Al3Au4MgLa2 (space group P-4m2) | r2SCAN | energy of formation: -0.78 eV per atom
In5AgMg6 (space group Cmmm) | r2SCAN | energy of formation: -0.13 eV per atom
ordered W1.5Mo1.5Al (space group R32) | r2SCAN | energy of formation: -0.17 eV per atom
BiMg3 (space group P63/mmc) | r2SCAN | energy of formation: -0.08 eV per atom
AuMn2I8 (space group C2/m) | r2SCAN+U+rVV10 | energy of formation: -0.37 eV per atom
YFe2C2 (space group I4/mmm) | r2SCAN | energy of formation: -0.07 eV per atom
Ga2RuY6 (space group P-62m) | r2SCAN | energy of formation: -0.44 eV per atom
Cs3Sb2Br3Cl6 (space group P-3m1) | r2SCAN+rVV10 | energy of formation: -1.58 eV per atom